First-principles data

Compound  Space group  Case  Functional  Remark  Result
Pd3In  Pm-3m  Ge substituting for In, 1 in 8  optPBE-vdW  -  D(E) averaged from about 0.4 eV below to about 0.4 eV above EF 0.766 states/eV per atom
RhNiP  P31m, No. 157  Se_P defect (3-fold site), 1 in every 9 substituted  r²SCAN  -  a 5.981 angstrom; unit cell dimension c 3.501 angstrom; mean distance between the dopant and its 3 nearest neighbours 2.279 angstrom; lattice volume change on a per-atom basis 1.893 %
Au3Sb2  Pbam, No. 55  (010) face, t_film = 16.8 Å  GGA-PBEsol  -  surface formation energy 0.48 J m⁻²
Ag2CdGeSe3Te  Cm  -  HSE  -  V/N 28.0 Å3/atom
Ga4AlN4P  Imm2, No. 44  -  r²SCAN  -  a 3.312 angstrom; b lattice parameter 3.321 angstrom; unit cell dimension c 23.22 angstrom
WMo2ReSe8  Pm  -  rev-vdW-DF2  doubtful: it includes the strain energy of another functional's geometry  formation enthalpy -0.45 eV atom⁻¹
Ta4Ru5Zn  P4/mmm, No. 123  -  PET-OMat-S (machine-learned potential)  -  G_VRH 63.13 GPa; VRH-averaged elastic modulus E 172.9 GPa; c11 266.2 GPa; c12 209.0 GPa; c13 183.9 GPa; c33 299.4 GPa
NiAu6Cu5  Immm, No. 71  (001) face, t_film = 6.0 Å  HSE  doubtful  work function 4.75 eV